DFT results

orthorhombic Th₃RuTe₂ (Cmcm, No. 63) by r2SCAN+rVV10 → heat of formation -0.88 eV atom⁻¹
Nd5AgTe4 (Immm) by DFT (r2SCAN) → heat of formation -1.39 eV atom⁻¹
CuSe2 (Pa-3) by r2SCAN+rVV10, harmonic → lowest Γ-point optical phonon frequency (r2SCAN, negative if imaginary) 84 cm^-1, highest q = 0 phonon frequency from the analytic part of the r2SCAN dynamical matrix 270 cm^-1, minimum r2SCAN phonon frequency at cell-doubling zone-boundary points (negative if imaginary) 56 cm^-1, frequency of the leading phonon instability in r²SCAN (negative, 0 if no mode is unstable) 0 cm^-1, phonon cutoff frequency from r2SCAN 270 cm^-1, mode-averaged phonon frequency ω_avg from the r2SCAN meta-GGA 134 cm^-1
tetragonal Ba₂ZrS₄ (I4/mmm, No. 139), (001)-oriented surface by r2SCAN+rVV10 → ionization potential 4.78 eV